Calculated properties

Ba₄IrCuZn₂ in P-6m2, neutral barium vacancy defect (VBa) (next to 3 Ir and 3 Zn), 32-atom supercell by r2SCAN+SOC → DOS within ~0.4 eV of EF 0.684 states/eV per atom
Ti₅Mo₃ in Pmm2 by HSE06 hybrid DFT → DOS within ~0.4 eV of EF 0.947 states/eV per atom
Mg₂CuAl in P4mm, substitutional zinc on the magnesium site (ZnMg) (next to 1 Al, 4 Cu and 8 Mg), substitution level 1/16 by r2SCAN meta-GGA → DOS within ~0.4 eV of EF 0.318 states/eV per atom
Zr4N in Pm-3m, S substituting for N, 1 in 8 by OFR2 → DOS within ~0.4 eV of EF 0.840 states/eV per atom
Ca₄Cu₂S₅O in C2/m by DFT (PBEsol) → DOS within ~0.4 eV of EF 0.111 states/eV per atom
YRh2PtB in P2/m by DFT-LDA → DOS within ~0.4 eV of EF 0.154 states/eV per atom
TiGaAl in I4₁/amd, substitutional manganese on the titanium site (MnTi), substitution level 1/8 by HISS → DOS within ~0.4 eV of EF 0.286 states/eV per atom, spin polarisation in the vicinity of the Fermi level -0.93 %, total spin moment per cell 3.817 μB, largest local spin magnetic moment μ_spin 4.123 μB
Sc6Sn2Ge in P31m, neutral Sc vacancy (11-fold site), 27-atom cell by HSE06 hybrid DFT → DOS within ~0.4 eV of EF 0.826 states/eV per atom
Y₄SiGeTe₂ in P2/m, substitutional bismuth on the tellurium site (BiTe) (site 1 of 2), substitution level 1/8 by r2SCAN+rVV10+SOC → DOS within ~0.4 eV of EF 0.265 states/eV per atom
Y₃CuAl₃Ge₂ in P31m, neutral aluminum-on-germanium antisite (AlGe), 27-atom supercell by r2SCAN meta-GGA → DOS within ~0.4 eV of EF 0.393 states/eV per atom
Ta₃Sn in P4/mmm, neutral tantalum-on-tin antisite (TaSn), 32-atom supercell by DFT (PBEsol) → DOS within ~0.4 eV of EF 0.699 states/eV per atom
MgAg₈Sn₂ in C2/m by r2SCAN+rVV10 → DOS within ~0.4 eV of EF 0.261 states/eV per atom
Ca₂Pt₆Si₃ in P31m, substitutional indium on the silicon site (InSi), substitution level 1/9 by r2SCAN meta-GGA → DOS within ~0.4 eV of EF 0.363 states/eV per atom
Ni₃Cu₃Al₂ in R3m by r2SCAN meta-GGA → DOS within ~0.4 eV of EF 0.515 states/eV per atom
MnAsSe₄, neutral selenium-on-arsenic antisite (SeAs) in a sheet, 36-atom supercell by HSE06 hybrid DFT → DOS within ~0.4 eV of EF 0.217 states/eV per atom, spin polarisation in the vicinity of the Fermi level 10.70 %, total spin moment per cell 15.04 μB, largest local spin magnetic moment μ_spin 3.536 μB
aluminium diboride in P6/mmm, substitutional gold on the aluminum site (AuAl), 4.17% Au doping by r2SCAN meta-GGA → DOS within ~0.4 eV of EF 0.130 states/eV per atom
Pt₂PdNi₉ in P4/mmm, neutral palladium vacancy defect (VPd), 48-atom supercell by DFT (PBEsol) → DOS within ~0.4 eV of EF 1.505 states/eV per atom, spin polarisation in the vicinity of the Fermi level -55.58 %, total spin moment per cell 28.37 μB, largest local spin magnetic moment μ_spin 0.745 μB
Ti₅TaC₅ in P-1, neutral carbon vacancy defect (VC) (site 3 of 3), 33-atom supercell by r2SCAN+rVV10+SOC → DOS within ~0.4 eV of EF 0.348 states/eV per atom
TaNbVGe₂ in Pmc2₁ by r2SCAN meta-GGA → DOS within ~0.4 eV of EF 0.582 states/eV per atom, ΔE_mix vs. P4/mbm TaNb₂Ge₂ and P4/mbm TaV₂Ge₂ 16.57 meV/atom
ScHf3Pt12 in P4/mmm by r2SCAN meta-GGA → DOS within ~0.4 eV of EF 0.294 states/eV per atom
CuGePSe in R3m, substitutional antimony on the selenium site (SbSe), substitution level 1/13 by vdW-DF3-opt2 → DOS within ~0.4 eV of EF 0.244 states/eV per atom
B2 TiRu in Pm-3m, Sc substituting for Ru, 12.5% Sc by HSE06 hybrid DFT → DOS within ~0.4 eV of EF 0.451 states/eV per atom
Nb₅Cu in P2/m by DFT-LDA → DOS within ~0.4 eV of EF 1.038 states/eV per atom
ScHf2B6 in P-31m by rMS-RPBEl → DOS within ~0.4 eV of EF 0.166 states/eV per atom
AuNiBi₂ in P-3m1 by mBEEF → DOS within ~0.4 eV of EF 0.484 states/eV per atom
Sc₆As₃SeS₂ in C2/m, neutral scandium-on-arsenic antisite (ScAs) (site 2 of 2), 36-atom supercell by MGGAC → DOS within ~0.4 eV of EF 0.489 states/eV per atom
Nb₂Te in P4/nmm, neutral niobium vacancy defect (VNb) (13-fold site), 24-atom supercell by r2SCAN+D3(BJ) → DOS within ~0.4 eV of EF 0.581 states/eV per atom
Pt₂NiCu₅ in P-4m2, substitutional manganese on the copper site (MnCu) (site 3 of 6), 10% Mn doping by vdW-DF2 → DOS within ~0.4 eV of EF 0.678 states/eV per atom, spin polarisation in the vicinity of the Fermi level -6.08 %, total spin moment per cell 4.593 μB, largest local spin magnetic moment μ_spin 3.569 μB
PtAuGa₂ in P-3m1, substitutional silicon on the gallium site (SiGa), 16.7% Si doping by PBEsol+SOC → DOS within ~0.4 eV of EF 0.415 states/eV per atom
In₃B₂P₂As₃ in Cm, substitutional silicon on the arsenic site (SiAs) (next to 1 B), substitution level 1/9 by r2SCAN meta-GGA → DOS within ~0.4 eV of EF 0.083 states/eV per atom
Ta₂Pt₂Se₅Te₃ in P3m1 by rVV10 → DOS within ~0.4 eV of EF 0.472 states/eV per atom
Ta₂NbIn₂Se₆ in C2, substitutional hafnium on the tantalum site (HfTa), substitution level 1/6 by r2SCAN+rVV10 → DOS within ~0.4 eV of EF 0.325 states/eV per atom